Simulation summary

| Compound | Space group | Case | Functional | Distance from the B atom to its nearest neighbour, As (charge +3) [Å] | Distance from the B atom to its nearest neighbour, Se (charge +1) [Å] | Distance from the B atom to its nearest neighbour, Se (charge -3) [Å] |
|---|---|---|---|---|---|---|
| As2Se3 | C2/m, monoclinic | B_i | DD-RSH-CAM | 2.03 | 2.04 | 2.05 |